DFT results

When the band of the antisymmetric B-H stretch of BH2 bonded to two Ge (one mode per cell) at the reacting site after the step B2H6(g) → BH3* + BH3(g) (at the two atoms of one dimer (bare Ge and bare Ge)) on otherwise H-passivated Ge(001)-(2×1) surface (cell covering 2.6 square nanometres) is calculated with PBEsol (remark: not checked against measurements; the product may have lower forms), the IIR per cell (E ⊥ surface) is 0.0 km/mol.
When a complex of a chlorine-on-carbon substitution and an interstitial nitrogen atom in 4H-silicon carbide (most favourable atomic arrangement for each defect charge) is calculated with r2SCAN (remark: not checked against measurements), the ΔV_rel (q = -1, EF = EV) is 17.8 Å^3, the relaxation volume in charge state -1 with the Fermi level at the conduction band minimum is 17.5 Å^3, the formation energy shift per percent of tensile biaxial (001) strain, q = -1, at EF = EV is -551 meV/%, the lowest slope of formation energy vs. tensile strain among defect orientations, uniaxial stress along [100], charge -1, Fermi level at the valence band maximum is -327 meV/% and the maximum strain derivative of the defect formation energy over orientations, uniaxial tension along [100], charge state -1, Fermi level at the VBM is -8 meV/%.